Relaxed structures from a DFT study of Ga on As's site near the interface of Al2O3 on In0.5Ga0.5As(110)

They can include metastable forms and reference structures, such as a clean host or a free molecule. Learned potentials proposed many of the starting structures, and made any amorphous part.

A periodic cell (Al60As53Ga31H4In24O90, charge -2), relaxed in r2SCAN:
262
Lattice="11.849 0 0 0 12.4576 0 0.4713 -0.3127 30.4117" pbc="T T T"
As 1.659 4.123 0.121
As 1.626 8.229 0.17
As 7.366 8.268 0.162
As 1.639 12.431 0.292
As 7.821 4.155 0.432
Ga 3.095 6.189 0.47
Ga 9.078 1.91 0.634
Ga 8.902 6.462 0.654
Ga 8.939 10.039 0.714
Ga 2.772 2.092 0.83
Ga 2.754 10.292 0.77
As 7.732 12.289 0.787
H 8.535 12.306 2.071
In 0.234 4.129 2.335
In 0.281 8.223 2.426
In 6.117 4.168 2.49
As 10.446 6.201 2.54
In 6.065 8.214 2.453
In 0.18 12.355 2.481
As 10.496 2.03 2.608
As 4.46 2.116 2.592
As 4.436 6.169 2.56
As 10.449 10.243 2.624
As 4.408 10.257 2.576
In 5.847 12.397 2.686
Ga 9.009 2.015 4.628
As 1.696 4.117 4.552
As 7.668 4.103 4.6
Ga 3.129 6.154 4.642
Ga 9.043 6.182 4.62
As 1.741 8.218 4.604
As 7.637 8.236 4.568
Ga 9 10.309 4.646
As 1.732 12.394 4.608
Ga 3.068 2.052 4.669
Ga 3.075 10.303 4.67
As 7.607 12.397 4.651
In 0.126 -0.058 6.691
As 4.442 2.025 6.721
As 10.367 2.009 6.688
In 0.116 4.091 6.655
In 6.065 4.09 6.699
As 4.458 6.156 6.704
As 10.367 6.166 6.698
In 0.114 8.24 6.669
In 6.06 8.23 6.683
As 4.463 10.313 6.698
As 10.368 10.325 6.69
In 6.043 -0.052 6.765
As 1.688 4.093 8.749
As 1.697 8.243 8.749
As 1.707 -0.062 8.771
As 7.641 -0.058 8.82
Ga 3.061 2.026 8.8
Ga 9.013 2.012 8.784
As 7.647 4.083 8.778
Ga 3.064 6.164 8.756
Ga 9.011 6.164 8.796
As 7.648 8.24 8.763
Ga 3.071 10.315 8.755
Ga 9.006 10.324 8.77
As 10.359 2.013 10.844
As 4.441 6.158 10.787
As 4.452 10.312 10.782
As 10.351 10.32 10.823
In 11.966 -0.064 10.88
In 6.016 -0.047 10.904
As 4.416 2.014 10.863
In 6.032 4.08 10.866
In 11.972 4.077 10.881
As 10.368 6.156 10.862
In 6.037 8.228 10.852
In 11.962 8.245 10.863
As 1.722 -0.097 12.942
Ga 8.974 2.015 12.928
As 1.729 4.077 12.928
Ga 3.083 6.15 12.856
As 1.727 8.239 12.907
As 7.605 8.223 12.939
Ga 3.12 10.31 12.866
Ga 8.905 10.344 12.85
As 7.579 -0.03 12.985
Ga 3.089 1.995 12.989
As 7.593 4.096 12.958
Ga 8.983 6.16 12.951
In 11.835 -0.095 14.948
As 10.473 2.098 14.869
As 10.269 10.283 14.85
As 4.557 10.364 14.858
In 5.889 4.075 15.006
As 10.422 6.112 14.957
As 4.317 6.171 14.965
In 5.972 8.181 15.03
In 11.915 8.278 14.975
As 4.404 1.957 15.105
In 0.331 4.105 15.19
In 6.189 -0.013 15.275
Ga 2.999 10.28 16.736
Ga 2.543 6.372 16.767
As 1.685 -0.084 16.906
As 7.791 3.895 16.855
Ga 8.926 10.257 16.921
Ga 2.698 2.17 17
Ga 8.976 6.037 16.961
Ga 9.37 1.873 17.067
As 1.385 8.476 17.147
As 7.553 8.08 17.162
As 7.787 -0.023 17.399
Ga 1.463 4.273 17.544
H 3.982 10.374 17.98
H 7.067 3.945 18.179
O 3.733 6.726 18.27
O 10.332 9.929 18.296
O 10.507 2.677 18.393
O 9.845 5.483 18.791
Al 11.154 4.271 18.88
O 3.464 1.353 19.004
O 10.422 0.357 19.135
O 4.981 4.056 19.142
Al 11.026 11.271 19.197
Al 2.13 0.145 19.28
Al 3.727 5.265 19.266
Al 3.902 7.839 19.595
Al 7.049 8.435 19.621
O 5.2 9.025 19.618
O 8.057 9.861 19.698
O 0.828 11.144 19.728
Al 9.748 9.076 19.752
Al 11.089 1.757 19.912
O 8.766 7.643 19.889
Al 4.018 2.67 19.995
O 6.288 11.562 20.081
O 1.067 1.342 20.246
Al 8.986 6 20.241
O 2.815 4.066 20.267
O 3.231 11.274 20.292
Al 6.211 4.031 20.412
O 2.354 8.393 20.389
Al 4.877 10.611 20.35
O 5.952 2.313 20.469
O 7.326 5.391 20.54
O 4.487 6.449 20.524
O 10.872 3.581 20.642
O 0.832 5.797 20.585
Al 1.926 10.117 20.56
O 11.294 8.517 20.728
Al 6.318 0.677 20.759
O 10.076 10.694 20.789
Al 8.13 11.199 20.762
Al 0.859 7.448 20.992
O 8.048 0.522 21.129
O 6.701 7.934 21.408
Al 1.719 4.632 21.514
Al 5.907 6.32 21.6
O 10.666 1.211 21.714
O 3.539 2.145 21.712
Al 1.839 1.792 21.753
O 9.847 5.93 21.858
O 5.463 4.497 21.97
Al 11.18 9.94 21.995
O 5.264 0.416 22.1
O 4.997 10.186 22.135
Al 9.01 1.422 22.237
Al 10.257 4.192 22.188
O 1.192 9.964 22.171
O 7.765 10.483 22.406
O 1.121 3.199 22.508
O 8.762 3.158 22.616
Al 6.469 9.243 22.557
O 2.63 5.411 22.816
O 0.595 7.171 22.82
O 1.423 0.51 22.955
Al 4.828 1.99 22.987
Al 10.639 7.163 22.992
Al 11.478 0.426 23.056
O 5.19 6.612 23.184
O 10.401 8.89 23.214
O 11.041 11.248 23.318
Al 4.775 11.613 23.252
Al 4.341 5.032 23.373
O 8.933 0.448 23.726
O 11.138 4.388 23.71
Al 1.963 9.659 23.727
O 6.471 1.993 23.891
O 2.91 8.194 23.881
Al 7.96 11.388 23.946
Al 1.974 6.63 23.959
Al 7.62 3.333 24.098
O 4.3 3.42 24.081
O 3.198 10.911 24.136
O 4.114 0.749 24.183
O 6.155 8.742 24.206
O 6.266 11.702 24.227
Al 0.479 3 24.282
O 11.196 1.557 24.381
Al 4.545 7.654 24.434
Al 2.362 0.567 24.474
O 10.129 6.709 24.62
Al 10.714 10.047 24.614
O 6.932 4.767 24.68
O 0.7 9.694 24.933
O 2.069 2.239 24.97
O 3.639 6.044 24.966
O 8.859 10.292 24.982
Al 6.045 0.73 25.246
Al 9.526 1.295 25.224
Al 11.24 5.337 25.252
O 8.836 2.935 25.353
O 0.919 6.391 25.43
Al 3.701 2.78 25.59
O 12.095 3.841 25.855
Al 6.566 8.523 25.92
O 2.065 -0.191 26.043
O 7.724 0.504 25.98
Al 3.315 11.015 25.97
O 7.53 7.02 26.092
Al 9.283 7.032 26.151
O 4.838 8.19 26.163
Al 6.858 5.321 26.31
O 4.911 11.413 26.35
O 5.041 1.807 26.354
O 10.774 10.318 26.395
Al 3.804 5.608 26.683
O 3.008 3.984 26.759
O 10.205 5.648 26.763
O 2.522 9.706 26.848
Al 0.659 9.944 26.779
Al 8.983 10.104 26.801
O 10.097 1.421 26.882
O 7.143 9.82 26.965
O 5.394 5.435 27.136
Al 8.992 3.049 27.155
Al 1.329 3.67 27.245
Al 1.196 6.815 27.165
O 9.456 8.369 27.287
O 7.748 4.312 27.495
O 2.913 6.963 27.47
Al 3.745 8.571 27.547
O 12.157 8.274 27.595
Al 7.916 0.346 27.735
Al 5.749 10.723 27.727
Al 1.77 0.329 27.808
O 0.95 1.978 27.816
O 0.751 5.265 27.963
O 0.509 11.465 27.959
O 9.078 11.478 27.987
Al 4.975 1.215 28.091
Al 11.096 1.859 28.242
O 6.283 -0.124 28.318
O 3.395 0.59 28.258
O 8.049 1.994 28.286
O 10.409 3.505 28.322
Al 10.863 5.206 28.348
O 4.737 9.573 28.547
Al 10.669 8.252 28.62
Al 10.733 11.485 28.776
Al 6.959 3.329 28.859
O 5.44 2.574 29.042
O 10.519 6.603 29.352
O 10.711 0.709 29.502
O 10.591 9.816 29.483
H 4.639 5.889 29.738

A periodic cell (Al60As53Ga31H4In24O90, charge +3, net moment 1 μB), relaxed in r2SCAN:
262
Lattice="11.849 0 0 0 12.4576 0 0.4713 -0.3127 30.4117" pbc="T T T"
As 1.643 4.092 0.118
As 7.346 8.266 0.145
As 1.661 8.188 0.203
As 1.617 12.396 0.315
As 7.838 4.162 0.432
Ga 3.108 6.107 0.451
Ga 9.08 1.909 0.62
Ga 8.895 6.476 0.649
Ga 8.91 10.046 0.701
Ga 2.752 2.052 0.821
Ga 2.745 10.271 0.78
As 7.724 12.292 0.778
H 8.522 12.315 2.067
In 0.207 4.103 2.319
In 6.113 4.128 2.448
In 0.256 8.2 2.41
In 6.049 8.179 2.419
As 10.429 6.183 2.543
In 0.146 12.319 2.482
As 10.478 2.007 2.615
As 4.446 2.091 2.586
As 4.422 6.136 2.555
As 4.398 10.226 2.593
As 10.418 10.217 2.625
In 5.833 12.366 2.648
As 1.671 4.063 4.541
Ga 3.048 1.995 4.646
Ga 8.981 1.954 4.604
As 7.641 4.053 4.584
Ga 3.1 6.088 4.614
Ga 9.016 6.123 4.594
As 1.725 8.17 4.592
As 7.608 8.184 4.553
Ga 8.967 10.251 4.625
As 1.713 12.346 4.605
As 7.58 12.346 4.633
Ga 3.053 10.249 4.664
In 11.935 4.022 6.623
In 6.03 8.158 6.643
In 11.932 8.173 6.621
As 10.338 1.946 6.673
As 4.413 1.961 6.717
In 6.036 4.017 6.657
As 4.431 6.09 6.689
As 10.337 6.102 6.683
As 4.438 10.248 6.709
As 10.337 10.261 6.677
In 6.013 12.337 6.721
In 11.946 12.328 6.66
Ga 8.976 1.914 8.735
As 1.654 4.004 8.739
Ga 3.033 6.066 8.714
Ga 8.974 6.065 8.748
As 1.674 8.148 8.707
As 7.619 8.15 8.737
Ga 3.037 10.22 8.74
Ga 8.973 10.231 8.729
Ga 3.021 1.932 8.767
As 7.614 3.99 8.757
As 1.677 12.304 8.755
As 7.608 12.309 8.789
As 10.338 1.892 10.807
In 5.99 3.952 10.808
In 11.937 3.966 10.842
As 4.42 6.046 10.759
As 10.329 6.041 10.835
In 6.004 8.125 10.795
In 11.924 8.122 10.768
As 4.42 10.201 10.793
As 10.335 10.207 10.787
In 5.974 12.304 10.833
In 11.951 12.273 10.843
As 4.37 1.908 10.856
Ga 8.943 1.861 12.834
Ga 3.044 6.009 12.776
Ga 8.89 6.01 12.845
As 1.697 8.091 12.831
Ga 8.902 10.226 12.78
As 1.687 3.948 12.942
As 7.552 3.937 12.925
As 7.585 8.107 12.889
Ga 3.103 10.145 12.863
As 1.743 12.221 12.915
As 7.539 12.271 12.924
Ga 3.064 1.867 12.964
In 11.779 8.133 14.741
As 10.514 1.914 14.803
As 10.261 10.214 14.799
As 4.397 5.978 14.873
As 10.238 6.04 14.92
In 11.944 12.194 14.928
In 6.074 8.041 15.028
As 4.436 10.078 14.966
As 4.498 1.784 15.055
In 6.027 3.874 15.071
In 11.986 4.147 15.054
In 6.105 12.155 15.14
Ga 2.764 6.701 16.476
Ga 8.955 1.509 16.567
Ga 2.749 9.866 16.753
Ga 8.982 10.184 16.877
As 7.922 3.755 16.976
As 1.743 12.087 17.011
Ga 3.094 1.661 17.054
Ga 9.028 5.988 17.07
As 0.997 8.129 17.067
Ga 1.258 3.268 17.235
As 7.594 8.001 17.213
As 7.589 12.183 17.33
H 3.522 9.355 18.132
H 7.139 3.563 18.249
O 3.53 6.615 18.207
O 10.376 10.184 18.276
O 12 3.306 18.757
O 9.959 5.589 18.919
O 10.674 0.783 18.993
O 3.59 1.344 19
O 5.063 4.112 19.14
Al 11.016 11.575 19.215
Al 3.874 8.012 19.346
Al 2.206 0.117 19.388
Al 3.911 5.377 19.381
Al 11.342 4.72 19.534
Al 7.096 8.551 19.649
O 5.28 9.124 19.571
Al 9.808 9.25 19.711
O 8.103 9.989 19.659
O 0.805 11.248 19.805
O 8.84 7.789 19.871
Al 11.402 1.982 20.034
Al 4.088 2.728 19.998
O 2.809 4.183 20.119
O 6.315 11.644 20.125
O 3.26 11.219 20.209
Al 8.97 6.158 20.304
O 2.292 8.377 20.28
O 1.275 1.361 20.359
O 4.581 6.675 20.377
Al 4.936 10.647 20.413
O 5.988 2.373 20.493
Al 6.285 4.089 20.452
O 7.352 5.484 20.513
O 0.695 5.733 20.461
Al 1.897 10.111 20.54
O 11.338 8.643 20.648
Al 6.339 0.741 20.849
O 10.681 3.637 20.796
O 10.11 10.879 20.759
Al 8.137 11.268 20.81
Al 0.817 7.48 20.934
O 8.089 0.6 21.129
O 6.772 8.031 21.411
Al 1.791 4.648 21.503
Al 5.905 6.457 21.568
O 10.767 1.265 21.714
O 3.602 2.317 21.717
Al 1.949 1.835 21.888
O 5.43 4.647 21.894
O 9.826 6.022 21.903
Al 11.22 10.049 21.978
O 5.184 0.455 22.095
Al 9.088 1.478 22.232
O 1.236 9.988 22.17
O 5.022 10.217 22.157
Al 10.106 4.28 22.348
O 7.806 10.552 22.428
O 1.141 3.273 22.481
Al 6.518 9.311 22.603
O 8.7 3.187 22.67
O 2.685 5.513 22.718
O 0.593 7.126 22.716
O 1.474 0.555 23.025
Al 10.655 7.234 23.039
Al 11.522 0.485 23.099
Al 4.838 2.024 23.055
O 5.185 6.72 23.143
O 10.453 8.96 23.168
O 11.087 11.306 23.317
Al 4.764 11.641 23.282
Al 4.395 5.116 23.387
O 8.983 0.505 23.719
O 11.133 4.446 23.753
Al 1.989 9.72 23.75
O 6.448 1.985 23.928
Al 2.001 6.675 23.938
O 2.908 8.237 23.856
Al 7.982 11.469 23.996
O 4.315 3.491 24.076
O 4.104 0.788 24.21
Al 7.57 3.324 24.171
O 6.182 8.789 24.225
O 3.245 10.929 24.177
O 6.27 11.731 24.203
Al 0.478 3.07 24.332
O 11.217 1.627 24.4
Al 4.554 7.74 24.425
Al 2.369 0.651 24.561
Al 10.739 10.099 24.616
O 6.881 4.793 24.673
O 10.154 6.788 24.652
O 3.65 6.088 24.93
O 0.715 9.736 24.936
O 2.092 2.337 24.965
O 8.889 10.33 24.975
Al 9.53 1.337 25.248
Al 5.986 0.675 25.332
Al 11.258 5.404 25.298
O 8.828 2.972 25.379
O 0.939 6.455 25.406
Al 3.73 2.878 25.618
O 12.112 3.908 25.891
Al 6.58 8.565 25.943
O 7.737 0.488 25.966
Al 3.357 11.084 26.008
O 2.097 -0.13 26.094
O 7.544 7.061 26.09
Al 9.292 7.092 26.187
O 4.839 8.255 26.153
Al 6.862 5.37 26.309
O 4.964 11.554 26.339
O 5.029 1.867 26.382
O 10.794 10.375 26.393
Al 3.808 5.682 26.674
O 3.014 4.063 26.772
O 10.219 5.707 26.786
Al 0.672 10.004 26.794
Al 9.005 10.159 26.805
O 10.103 1.464 26.9
O 2.541 9.775 26.855
O 7.156 9.882 26.959
O 5.397 5.509 27.121
Al 9.004 3.111 27.178
Al 1.206 6.878 27.163
Al 1.346 3.73 27.293
O 9.466 8.43 27.311
O 7.754 4.374 27.498
O 2.922 7.031 27.455
Al 3.757 8.632 27.545
O 12.172 8.333 27.61
Al 7.945 0.394 27.738
Al 5.782 10.8 27.732
O 0.967 2.024 27.831
Al 1.786 0.373 27.867
O 0.765 5.336 27.977
O 0.517 11.514 27.982
O 9.098 11.522 28.003
Al 4.982 1.28 28.131
O 6.307 -0.055 28.33
O 3.415 0.621 28.325
Al 11.11 1.906 28.254
O 8.044 2.049 28.272
O 10.426 3.557 28.335
Al 10.879 5.26 28.373
O 4.746 9.656 28.519
Al 10.683 8.3 28.639
Al 10.743 11.527 28.804
Al 6.961 3.383 28.86
O 5.439 2.646 29.069
O 10.528 6.653 29.377
O 10.716 0.761 29.522
O 10.598 9.856 29.512
H 4.641 5.847 29.715

A periodic cell (Al60As53Ga31H4In24O90, charge +4), relaxed in r2SCAN:
262
Lattice="11.849 0 0 0 12.4576 0 0.4713 -0.3127 30.4117" pbc="T T T"
As 1.658 4.062 0.13
As 7.356 8.251 0.144
As 1.702 8.143 0.23
As 1.634 12.352 0.328
As 7.85 4.148 0.426
Ga 3.141 6.048 0.447
Ga 9.096 1.892 0.605
Ga 8.908 6.459 0.638
Ga 8.918 10.038 0.69
Ga 2.768 2.009 0.799
Ga 2.78 10.234 0.76
As 7.739 12.279 0.78
H 8.534 12.309 2.072
In 0.222 4.086 2.321
In 6.13 4.107 2.434
In 0.266 8.184 2.409
In 6.068 8.162 2.414
As 10.439 6.17 2.541
In 0.162 12.299 2.486
As 10.49 1.993 2.611
As 4.46 2.076 2.577
As 4.438 6.124 2.563
As 4.416 10.212 2.595
As 10.426 10.205 2.622
In 5.849 12.35 2.643
As 1.68 4.052 4.547
Ga 8.995 1.936 4.594
Ga 3.066 1.982 4.637
As 7.647 4.042 4.583
Ga 3.108 6.071 4.612
Ga 9.028 6.105 4.587
As 1.733 8.16 4.598
As 7.618 8.173 4.558
Ga 8.981 10.234 4.621
As 1.724 12.338 4.613
As 7.59 12.334 4.636
Ga 3.064 10.233 4.658
In 11.944 4.019 6.626
In 6.037 8.155 6.642
In 11.939 8.171 6.625
As 10.339 1.95 6.672
As 4.42 1.963 6.716
In 6.044 4.014 6.654
As 4.435 6.092 6.691
As 10.341 6.104 6.682
As 4.444 10.25 6.709
As 10.343 10.264 6.678
In 0.107 12.327 6.663
In 6.022 12.335 6.72
Ga 8.979 1.913 8.734
As 1.654 4.005 8.746
Ga 3.037 6.063 8.717
Ga 8.977 6.062 8.746
As 1.676 8.15 8.712
As 7.621 8.154 8.74
Ga 3.044 10.216 8.74
Ga 8.977 10.231 8.729
Ga 3.029 1.929 8.767
As 7.614 3.994 8.759
As 1.68 12.306 8.762
As 7.61 12.312 8.792
As 10.334 1.901 10.808
In 5.993 3.959 10.813
In 11.935 3.972 10.846
As 4.42 6.055 10.762
As 10.327 6.052 10.836
In 6.009 8.128 10.8
In 11.925 8.131 10.773
As 4.422 10.208 10.794
As 10.333 10.218 10.789
In 5.979 12.307 10.839
In 11.953 12.281 10.849
As 4.374 1.916 10.855
Ga 8.939 1.865 12.838
Ga 3.042 6.019 12.781
As 1.694 8.102 12.834
Ga 8.902 10.228 12.786
As 7.55 3.945 12.928
As 1.685 3.958 12.945
Ga 8.893 6.012 12.851
As 7.585 8.113 12.895
Ga 3.102 10.153 12.865
As 1.74 12.23 12.918
As 7.536 12.276 12.932
Ga 3.065 1.873 12.966
In 11.778 8.142 14.746
As 10.504 1.916 14.804
As 10.255 10.22 14.804
As 4.394 5.989 14.872
As 10.238 6.049 14.927
In 11.939 12.199 14.932
As 4.5 1.796 15.049
In 6.072 8.048 15.036
As 4.431 10.086 14.964
In 6.028 3.887 15.078
In 11.975 4.144 15.05
In 6.101 12.158 15.15
Ga 2.764 6.718 16.479
Ga 8.947 1.515 16.576
Ga 2.747 9.877 16.754
Ga 8.974 10.187 16.886
Ga 3.098 1.662 17.049
As 7.918 3.763 16.978
As 1.74 12.098 17.005
Ga 9.025 5.996 17.08
As 0.993 8.143 17.07
Ga 1.25 3.264 17.236
As 7.588 8.009 17.215
As 7.581 12.188 17.336
H 3.521 9.371 18.128
H 7.123 3.571 18.244
O 3.526 6.625 18.207
O 10.369 10.189 18.278
O 11.993 3.313 18.75
O 9.954 5.597 18.914
O 10.667 0.789 18.984
O 3.581 1.355 18.988
O 5.059 4.119 19.137
Al 11.008 11.582 19.219
Al 2.199 0.123 19.386
Al 3.907 5.384 19.381
Al 3.869 8.018 19.353
Al 11.338 4.727 19.532
O 5.273 9.131 19.57
Al 7.089 8.559 19.652
Al 9.803 9.254 19.715
O 8.099 9.996 19.664
O 0.801 11.255 19.797
O 8.832 7.793 19.861
Al 11.394 1.986 20.031
Al 4.085 2.735 19.993
O 2.804 4.189 20.115
O 6.311 11.649 20.123
O 3.254 11.229 20.208
Al 8.964 6.165 20.302
O 2.285 8.386 20.277
O 1.268 1.369 20.352
O 4.576 6.68 20.378
Al 4.931 10.655 20.414
O 5.984 2.378 20.485
Al 6.281 4.094 20.451
O 7.347 5.489 20.51
O 0.691 5.74 20.458
Al 1.891 10.12 20.54
O 11.328 8.646 20.652
Al 6.338 0.747 20.846
O 10.675 3.642 20.79
O 10.107 10.885 20.762
Al 8.132 11.273 20.818
Al 0.812 7.487 20.935
O 8.086 0.605 21.128
O 6.768 8.038 21.411
Al 1.788 4.655 21.501
Al 5.902 6.462 21.569
O 10.762 1.268 21.709
O 3.6 2.317 21.71
Al 1.946 1.84 21.881
O 5.427 4.651 21.894
O 9.822 6.028 21.898
Al 11.212 10.053 21.983
O 5.186 0.461 22.095
Al 9.084 1.482 22.232
O 1.228 9.994 22.168
O 5.018 10.222 22.157
Al 10.1 4.286 22.343
O 7.802 10.558 22.436
O 1.14 3.277 22.477
Al 6.515 9.316 22.606
O 8.696 3.191 22.669
O 2.681 5.518 22.718
O 0.589 7.132 22.717
O 1.472 0.559 23.017
Al 4.835 2.029 23.05
Al 10.649 7.239 23.037
Al 11.521 0.488 23.092
O 5.181 6.724 23.142
O 10.447 8.965 23.175
O 11.083 11.311 23.323
Al 4.762 11.647 23.279
Al 4.392 5.12 23.386
O 8.978 0.51 23.72
O 11.13 4.451 23.744
Al 1.982 9.723 23.748
O 6.444 1.989 23.93
Al 1.997 6.679 23.936
O 2.903 8.242 23.859
Al 7.975 11.476 24.006
O 4.31 3.494 24.071
O 4.103 0.795 24.209
Al 7.567 3.328 24.171
O 6.179 8.792 24.227
O 3.235 10.937 24.171
O 6.261 11.731 24.21
Al 0.476 3.074 24.319
O 11.216 1.631 24.392
Al 4.551 7.743 24.425
Al 2.368 0.65 24.552
O 10.148 6.787 24.649
Al 10.735 10.105 24.623
O 6.873 4.792 24.679
O 3.649 6.091 24.93
O 0.711 9.741 24.94
O 2.086 2.336 24.965
O 8.887 10.338 24.984
Al 9.538 1.344 25.24
Al 5.983 0.685 25.327
Al 11.253 5.406 25.29
O 8.826 2.973 25.378
O 0.936 6.455 25.406
Al 3.727 2.876 25.611
O 12.104 3.909 25.88
Al 6.577 8.564 25.944
O 7.727 0.486 25.966
Al 3.351 11.077 26
O 2.102 -0.127 26.09
O 7.54 7.06 26.092
Al 9.287 7.09 26.183
O 4.836 8.258 26.155
Al 6.857 5.37 26.314
O 5.021 1.864 26.386
O 10.793 10.373 26.409
O 4.951 11.546 26.352
Al 3.809 5.682 26.672
O 3.015 4.063 26.766
O 10.219 5.709 26.784
Al 0.674 9.999 26.797
Al 8.998 10.157 26.811
O 10.104 1.462 26.894
O 2.538 9.773 26.857
O 7.15 9.878 26.968
O 5.395 5.512 27.133
Al 8.999 3.106 27.176
Al 1.207 6.871 27.16
Al 1.345 3.729 27.269
O 9.463 8.425 27.311
O 7.749 4.368 27.502
O 2.92 7.028 27.46
Al 3.755 8.629 27.544
O 12.178 8.327 27.62
Al 7.932 0.388 27.735
Al 5.772 10.793 27.74
Al 1.786 0.382 27.843
O 0.966 2.03 27.826
O 0.768 5.326 27.977
O 0.524 11.521 27.984
O 9.091 11.521 28.007
Al 4.974 1.276 28.133
Al 11.109 1.907 28.246
O 6.298 -0.061 28.338
O 8.043 2.041 28.273
O 10.421 3.554 28.334
O 3.4 0.636 28.352
Al 10.881 5.254 28.364
O 4.736 9.649 28.538
Al 10.681 8.295 28.632
Al 10.744 11.523 28.789
Al 6.958 3.374 28.857
O 5.437 2.636 29.08
O 10.533 6.645 29.379
O 10.722 0.759 29.517
O 10.601 9.852 29.508
H 4.674 5.801 29.716
